Simulation summary

r2SCAN predicts that ZnO (P63mc) with Ce on 2.08% of the Zn sites (8.8×10²⁰ cm⁻³) (periodic array of neutral dopants, at the undoped r2SCAN lattice, site symmetry m, no spin-orbit coupling) (remark: not checked against measurements; another form is close in energy, and other methods may prefer it; the relaxation didn't fully converge) has a cerium character of the conduction band edge of 1.1 % and an E<sub>c</sub>(minority spin) − E<sub>c</sub>(majority spin) of 0.007 eV.